DFT results

When WPt3Te8 (No. 44) is calculated with rev-vdW-DF2, the density is 9.467 g/cm^3, the average nearest-neighbour interatomic distance is 2.716 Å, the lattice constant a is 3.747 Å, the cell parameter along the b axis is 25.40 Å, the c-axis lattice parameter is 6.598 Å and the average distance from the Pt site to its 6 nearest neighbors is 2.739 Å.